crystal; symmetry; system; functional; remark; mean electron mass [m_e]
ScBiSb2Se6; Cm; nanosheet, 1 ML; LDA; -; 0.19
B4PAs2Sb; R3m; -; r2SCAN; -; 0.30
BaAu2SnS4; I222; -; r2SCAN; -; 0.41
Cs2Li2CdHgSe4; C222; -; LDA; -; 0.16
IrSbP; P2_1/c; -; HSE06; doubtful; 1.20
InSbS3; C2/m; nanosheet, thickness of 2 layers; r2SCAN+D3(BJ)-ATM; -; 0.47
MgHgTe2; Pmn21; -; PBEsol; -; 0.07
PoHgSe2; C2/m; nanosheet, thickness of 4 layers; HSE06+D3; -; 0.26
Ga2GeSe; I-42d; -; r2SCAN; -; 0.05
CaSb2O4; C2/m; sheet, 1 layer; r2SCAN+D3(BJ); -; 1.32
Mg3Se2S; Pm; -; PBEsol; -; 0.21
Pb3S2Se; P2_1/m; -; LAK; doubtful; 0.19
Ba3SrCa2O6; P-62m; -; PBEsol; -; 0.64
Ti6In2O; Fm-3m; -; HSE06; -; 0.43
CuAgZnSiSe2Te2; C2; -; r2SCAN; doubtful; 0.10
Hg2Zn3S4Se; Cm; -; r2SCAN+D4; -; 0.12
CaLa2ZrO6; R-3; -; r2SCAN; doubtful; 3.51
SnSiBi2Te6; P31m; -; TASK; doubtful; 0.26
Ca8As4BrClI2; P2/m; -; PBEsol; doubtful; 0.42
Ca2PdH4; I4/mmm; -; rev-vdW-DF2; -; 0.23
W3Se4STe; Cm; -; r2SCAN+D3(BJ); doubtful; 0.51
TeAsCl; P3m1; nanosheet, 1 ML; HISS; -; 0.17
In3P2As; Pmn2_1; -; r2SCAN; -; 0.05
MgLuAlO4; R3m; -; HISS; -; 0.41